## cubic CoSi2 (space group No. 225), Sb in solid solution, Δμ_i ≤ 0 and vacancy E_f ≥ 0 as the only bounds on the rich limits, no limits from other compounds
RPBE on r2SCAN geometries results
remark: the same calculation in r2SCAN missed its lab check; this route is in doubt
Q (V_Si mechanism, equilibrium, Co-rich, from the most stable site): 2.62 eV
activation energy for Si-vacancy-mediated diffusion at equilibrium under Si-rich conditions, referenced to the most stable site: 3.24 eV